Calculations on FeIr8 (space group I4/mmm, no. 139) with r2SCAN meta-GGA yield a Fe magnetic moment of 3.07 μB. With r2SCAN meta-GGA, we obtain for Y2Ni3RuAs4 (space group P-4m2, no. 115) a Ru magnetic moment of 0.30 μB. With r2SCAN meta-GGA, we obtain for YCo4P2 (space group P42/mnm, no. 136) an Y magnetic moment of -0.03 μB and a Co magnetic moment of 1.50 μB. With r2SCAN meta-GGA, we obtain for EuPa2O6 (space group P-3m1, no. 164) a Eu magnetic moment of 6.45 μB and a Pa magnetic moment of 0.15 μB. Calculations on ScHfCu2 (space group P4/mmm, no. 123) with r2SCAN meta-GGA yield a Hf magnetic moment of 0.16 μB and a Cu magnetic moment of 0.03 μB. With r2SCAN meta-GGA, we obtain for HfZr3Zn8 (space group P3m1) a Hf magnetic moment of 0.59 μB. With r2SCAN meta-GGA, we obtain for Eu(CH3ON)2(HCO2)3 (space group C2, no. 5) a Eu magnetic moment of 5.99 μB. Calculations on NiMnFeO4 (space group Imma, no. 74) with r2SCAN+U yield a Ni magnetic moment of 1.65 μB, a Mn magnetic moment of 3.26 μB and a Fe magnetic moment of -3.73 μB. Calculations on FeCo3 (space group P21/m, no. 11) with r2SCAN meta-GGA yield a Fe magnetic moment of 2.92 μB. Calculations on Ni(NH3)4(SCN)2 (space group C2/m, no. 12) with r2SCAN+rVV10 yield a Ni magnetic moment of 1.64 μB. Calculations on Rb4Pu3ZrSe8 (space group R-3m, no. 166) with r2SCAN+rVV10 yield a Pu magnetic moment of 4.98 μB and a Zr magnetic moment of 0.20 μB. With r2SCAN meta-GGA, we obtain for Ac3Mg2TcO9 (space group P-3m1, no. 164) a Tc magnetic moment of 1.11 μB. With r2SCAN+rVV10, we obtain for Y5NiBi2 (space group Pnma) a Ni magnetic moment of 0.13 μB. Calculations on HfNi8 (space group I4/mmm) with r2SCAN meta-GGA yield a Hf magnetic moment of -0.11 μB. Calculations on LaYAlSi (space group Amm2, no. 38) with r2SCAN meta-GGA yield a La magnetic moment of 0.09 μB and an Y magnetic moment of 0.10 μB. Calculations on Fe5C2 (space group C2/c, no. 15) with r2SCAN meta-GGA yield a C magnetic moment of -0.15 μB. Calculations on CuSnF6 (space group C2/c, no. 15) with r2SCAN meta-GGA yield a Cu magnetic moment of 0.80 μB. With r2SCAN+rVV10, we obtain for Ag3CuBr6 (space group P21/c, no. 14) a Cu magnetic moment of 0.46 μB. Calculations on CoNi2Cu (space group R3m, no. 160) with r2SCAN meta-GGA yield a Co magnetic moment of 1.98 μB. With r2SCAN meta-GGA, we obtain for Mg2RhIrO6 (space group R3, no. 146) a Rh magnetic moment of 0.28 μB and an Ir magnetic moment of 0.67 μB. With r2SCAN meta-GGA, we obtain for Yb2CuGe4O12 (space group P-1) an Yb magnetic moment of 0.95 μB and a Cu magnetic moment of -0.70 μB. Calculations on Sr2GaTcO6 (space group Fm-3m, no. 225) with r2SCAN meta-GGA yield a Tc magnetic moment of 1.14 μB and an O magnetic moment of 0.04 μB. With r2SCAN meta-GGA, we obtain for Ra2CaPaO6 (space group C2/m) a Pa magnetic moment of 0.06 μB. With r2SCAN+U, we obtain for Cs2U3MoO12 (space group R-3m, no. 166) a U magnetic moment of 0.09 μB and a Mo magnetic moment of 1.04 μB.